DFT results

bare TiN(100), surface Ti atom (bonded to 5 N and H; 0.1 Å below the adsorbate-free surface's top heavy atom) beside intact adsorbed Ta(NMe2)5, coverage 0.86 per nm² / RPBE ΔSCF on r2SCAN+rVV10 geometries (remark: its lab check passed, but had no case like this; its calibration, in a metal, may not carry over) / core-level Ti 2p3/2 binding energy (from the Fermi level, calibrated to one measured line) 454.74 eV
InGaZnO4:Ta (R3m, 25% substitution on the Ga site, [Ta] = 3.1×10²¹ cm⁻³), Ga and Zn on separate crystal planes, periodically arranged neutral dopants, cell fixed to the undoped r2SCAN one, spin-orbit interaction omitted / HSE06 on r2SCAN geometries (remark: this method missed its lab check; dopant states pin the Fermi level, so the carrier count is an estimate) / rise of the absorption edge (undoped host with as many electrons in rigid bands) 2.400 eV / optical effective mass (undoped host with as many electrons in rigid bands) 0.686 m_e / unscreened plasma energy (undoped host with as many electrons in rigid bands) 3.00 eV
a-InGaZnO4 cooled at a rate of 3 × 10¹² K/s, In atom (neighbours O at 2.04, 2.11, 2.13, 2.15 and 2.18 Å; nearest metal Zn at 2.91 Å; 3.06 Å from the defect) at interstitial H (charge 0; as H on metal; nearest metals Zn at 1.7 Å, Zn at 1.7 Å, Ga at 2.8 Å, In at 3.1 Å and In at 3.2 Å) / LAK on r2SCAN geometries (remark: a learned potential made the glass; the structure isn't a minimum in HSE06; the isotropic part lacks core polarization; this form is never the stable one in HSE06) / isotropic ¹¹⁵In hyperfine coupling -54.3 MHz / principal ¹¹⁵In hyperfine value (smallest in size) -52.9 MHz / principal ¹¹⁵In hyperfine value (middle in size) -53.7 MHz / principal ¹¹⁵In hyperfine value (largest in size) -56.3 MHz
a-In-Ga-O (cation ratio In:Ga = 2:1), In atom (bonded to 5 O and 1 H; to 6 O without the defect; 1.99 Å from the defect) at interstitial H (charge -1; as H on metal; nearest metals In at 1.9 Å, In at 2.0 Å, In at 2.4 Å, Ga at 2.7 Å and Ga at 3.2 Å) / r2SCAN (remark: not checked against measurements; a learned potential made the glass; usually not the lowest form at this charge; without the cell's charged background, about 0.2 eV higher per unit of positive charge; with the core hole its sign may differ) / initial-state In 1s binding-energy shift (relative to its element's mean in the defect-free film) -0.21 eV / initial-state In 1s binding-energy shift (relative to the same atom without the defect) 0.08 eV
a-In-Zn-O (cation ratio In:Zn = 1:3), O atom (bonded to 2 In and 2 Zn; 2.83 Å from the defect) at an O vacancy (charge 0; the missing O was bonded to 1 In and 3 Zn; nearest metals Zn at 1.7 Å, In at 1.9 Å, Zn at 2.1 Å, Zn at 2.4 Å and Zn at 3.2 Å) / HSE06 on r2SCAN geometries (remark: such values missed their lab check; a learned potential made the glass; it may ionize in a larger cell) / quadrupole coupling C_Q of ¹⁷O -1.76 MHz
zinc-blende Ge0.5Si0.5 in F-43m, #216, C_i / DD-RSH-CAM (remark: a lower state may be missing; this method missed its lab check on levels) / zero phonon line (electron capture at charge +1) 0.71 eV / relaxation energy (electron capture at charge +1) 0.15 eV / mean phonon energy (electron capture at charge +1) 47 meV / lower bound on the Huang Rhys factor (electron capture at charge +1) 3.1 / classical barrier to nonradiative capture (electron capture at charge +1) 0.54 eV / emission peak if radiative (electron capture at charge +1) 0.56 eV
one W atom on free-standing pristine monolayer 1T-PtS2 / r2SCAN+rVV10 (remark: not checked against measurements; assumes that the spin changes freely) / barrier to pass through the sheet from where it lands 1.94 eV
delta-Ni2Al3 / r2SCAN (remark: not checked against measurements) / product ρλ of resistivity and mean free path (constant mean free path, along a) 12.3 ×10⁻¹⁶ Ω m² / product ρλ of resistivity and mean free path (constant mean free path, along c) 20.7 ×10⁻¹⁶ Ω m² / product ρλ of resistivity and mean free path (constant mean free path, averaged over directions) 14.3 ×10⁻¹⁶ Ω m²